OFR2 gives Mg$_{3}$Cu$_{2}$Ag$_{3}$ [P-62m, hexagonal] (on the lattice of Mg3Pd2Ag3) a density of states within about 0.2 eV of the Fermi energy of 0.323 states/eV per atom.

As measured, SnSe2 (P-3m1) has a cohesive energy of 3.03 eV per atom (heats of formation). AFQMC gives SnSe2 [R-3m] a cohesion energy of 3.297 eV atom⁻¹.

HSE gives MgAl8 [I4/mmm] a computed bandgap energy of 0.0 eV.

r²SCAN predicts that Ge$_{3}$Sn [P-4m2, tetragonal] has a crystallographic density D$_{x}$ of 5.420 g/cc, an average distance from each atom to its closest neighbor of 2.530 Å, a unit-cell parameter a of 4.171 Å, a cell parameter along the c axis of 5.929 Å and a mean bond length between the Sn site and its 4 nearest neighbours of 2.620 Å.

CHGNet 0.3.0 (machine-learned potential) gives TiMoGe$_{2}$Si$_{2}$ [Amm2, orthorhombic] (-2% uniaxial strain along [001]) (remark: without LO-TO splitting) a highest Γ-point phonon frequency of 256 cm^-1.

r²SCAN gives alpha-dirubidium telluride [Pnma, orthorhombic] a mean clamped-ion dielectric constant of 3.633 and an orientationally averaged refractive index in the long-wavelength limit of 1.906.

MACE-MPA-0 (machine-learned potential) predicts that LaAl2Sb [P4/mmm] has a bulk modulus of 60 GPa.

HSE gives SrBi$_{2}$Al$_{2}$O$_{7}$ [R32, rhombohedral] a computed bandgap energy of 4.6 eV.

rev-vdW-DF2 predicts that Zr2CN [Pmma] has a formation energy of -1.4 eV atom⁻¹.

GGA-PBEsol gives Ti$_{5}$W [P-1, triclinic] a lowest optical phonon frequency at Γ (imaginary shown as negative) of 111.2 cm^-1.

MACE-MPA-0 (machine-learned potential) gives Ti6PtSn2 [P-62m] (remark: without LO-TO splitting) a highest Γ-point phonon frequency of 215 cm^-1.

HSE gives MgLuNi$_{2}$P$_{2}$ [P-3m1, trigonal] (on the lattice of MgLaNi2P2) a computed bandgap energy of 0.0 eV.